## barium aluminum tin oxide BaAl2SnO6 (#155), at p = 1.5 GPa
GGA-PBE results
remark: doubtful
directionally averaged hole effective mass (harmonic mean): 1.184 m0

## Fe4B3C3O15 (#146)
r²SCAN results
net magnetic moment μ: 0.03 Bohr magnetons per atom

## Ti-Co-Be compound TiCo2Be (#225), +1.5% biaxial strain parallel to (110)
GGA-PBEsol results
cell volume per atom: 10.7 Å3/atom

## GeSc2Se2Te2 (#44)
WC results
theoretical min. direct gap: 0.262 eV